Simulation summary

SiMe3(NMe2) adsorbed on bare TaC(100), coverage 0.78 per nm², intact / r2SCAN+rVV10 / shortest bond from adsorbate N to surface Ta 2.57 Å / largest Δr(Si–N) upon adsorption 0.076 Å / largest Δr(C–N) upon adsorption 0.035 Å
N2 adsorption complex on clean Ta(110), adsorbed without dissociation, 0.81/nm² / vdW-DF2 / shortest bond from adsorbate N to surface Ta 2.11 Å